Task: estimate the GGA-PBEsol result for the V_Co^{0} defect in Al2AgCo in P4/mmm, no. 123 (32-site supercell).
Answer: average outward displacement of the defect's nearest neighbors -0.066 Å and largest displacement of a host atom 0.092 Å

Task: estimate the r²SCAN result for the Si_Ge^{0} defect (site 2 of 2) in GeSi6 in Cm, no. 8 (42-site supercell).
Answer: average outward displacement of the defect's nearest neighbors -0.034 Å and largest displacement of a host atom 0.036 Å

Q: What does r²SCAN give for the Sn_Ge^{0} defect in ordered Ge0.5SiSn0.5C in Cm, no. 8 (36-site supercell)?
A: The average outward displacement of the defect's nearest neighbors is 0.119 Å and the largest displacement of a host atom is 0.139 Å.

Task: estimate the r²SCAN result for the V_Al^{0} defect (site 2 of 2) in D022 titanium trialuminide (36-site supercell).
Answer: average outward displacement of the defect's nearest neighbors -0.021 Å and largest displacement of a host atom 0.035 Å